Task: estimate the rev-vdW-DF2 result for dissociation of adsorbed O2 into 2 O adatoms on the Si-terminated Mo5Si3(110) surface (remark: it probably has a faster way to split).
Answer: breaking O–O bond length in the transition state 1.68 Å, abs(ν_imag) at the TS, rigid slab 480 cm⁻¹, q_ads(TS), net Bader charge -1.79 e and ZPVE correction to the forward barrier height -0.04 eV

Task: estimate the rev-vdW-DF2 result for the reaction O2* → 2 O* on Al/Ir-terminated IrAl(110) (remark: it probably has a faster way to split; the saddle is mainly another motion than the bond's breaking).
Answer: breaking O–O bond length in the transition state 1.49 Å, abs(ν_imag) at the TS, rigid slab 58 cm⁻¹, q_ads(TS), net Bader charge -1.23 e and ZPVE correction to the forward barrier height -0.01 eV

Q: What does rev-vdW-DF2 give for the reaction O2* → 2 O* on Ir(111) precovered with 1.2 (EtCp) per nm² (1.61 nm² cell)?
A: The breaking O–O bond length in the transition state is 1.70 Å, the abs(ν_imag) at the TS, rigid slab is 380 cm⁻¹, the q_ads(TS), net Bader charge is -0.92 e and the ZPVE correction to the forward barrier height is -0.03 eV.